Calculated properties

According to TASK, AuO (space group C2/m, monoclinic) has a median photon energy hν for optical transitions of 2.405 eV. According to HSE06+BSE, B2AsP (space group P-4m2) (1 + 1 superlattice) has a median photon energy hν for optical transitions of 5.959 eV. At the DFT-HSE06 level, BaMg2Sb2 (space group I4/mmm, tetragonal) shows a median photon energy hν for optical transitions of 3.804 eV. According to DFT-HSE06, SnGeSe4 (space group P222_1, orthorhombic) (2/2 SL) has a median photon energy hν for optical transitions of 5.581 eV. At the HSE03 level, LaLuK2F8 (space group P4/mmm, tetragonal) (1/1 SL) shows a median photon energy hν for optical transitions of 14.79 eV. At the rSCAN level, cubic perovskite LaAlO3 shows a median photon energy hν for optical transitions of 9.534 eV. At the DFT-r2SCAN level, Rb2CuAuC4 (space group P4/mmm, tetragonal) (1/1 SL) shows a median photon energy hν for optical transitions of 4.867 eV. According to DD-RSH-CAM, KNbO3 (space group P4mm) has a median photon energy hν for optical transitions of 9.067 eV. According to DFT-PBEsol, Ag2SiTeSe2 (space group Cmc2_1, orthorhombic) has a median photon energy hν for optical transitions of 3.578 eV. According to DFT-PBEsol, reidite (ZrSiO4) (space group I4_1/a, tetragonal) has a median photon energy hν for optical transitions of 9.092 eV. At the GW (G0W0@HSE06) level, Al2SeSCl2 (space group Pm, monoclinic) shows a median photon energy hν for optical transitions of 9.879 eV. At the MS0 level, GaPO4 (space group I-4, tetragonal) shows a median photon energy hν for optical transitions of 12.91 eV. According to CAM-B3LYP, Zn4SeTe3 (space group R3m, rhombohedral) has a median photon energy hν for optical transitions of 8.168 eV. At the DFT-PBEsol level, cubic KTaO3 (remark: doubtful: two programs disagree under PBEsol) shows a median photon energy hν for optical transitions of 5.993 eV. At the HSE06+BSE level, KCuC2 (space group P4_2/mmc, tetragonal) shows a median photon energy hν for optical transitions of 3.809 eV. According to r2SCAN+rVV10, AlGaS2Te (space group Imm2, orthorhombic) (1/1 SL) has a median photon energy hν for optical transitions of 5.887 eV. According to DFT-r2SCAN, Cu2GeSSe2 (space group Cmc2_1, orthorhombic) has a median photon energy hν for optical transitions of 2.936 eV. At the DD-RSH-CAM level, scheelite-type ZrGeO4 shows a median photon energy hν for optical transitions of 11.98 eV. According to r2SCAN+rVV10, Pb3SnSeSTe2 (space group Cm) (1 + 1 superlattice) has a median photon energy hν for optical transitions of 2.515 eV. According to DFT-r2SCAN, TiSnO4 (space group P2/c, monoclinic) (1/1 SL) has a median photon energy hν for optical transitions of 6.998 eV. At the DFT-r2SCAN level, Ge (space group P4_32_12, tetragonal) shows a median photon energy hν for optical transitions of 2.478 eV. According to MS0, K2TaNbO6 (space group R3m) (1 + 1 superlattice) has a median photon energy hν for optical transitions of 6.681 eV. According to DFT-r2SCAN, CsScCdS3 (space group Cmcm, orthorhombic) has a median photon energy hν for optical transitions of 5.817 eV. At the DFT-HSE06 level, CuAgSc2S4 (space group P222_1, orthorhombic) (2/2 SL) shows a median photon energy hν for optical transitions of 6.149 eV.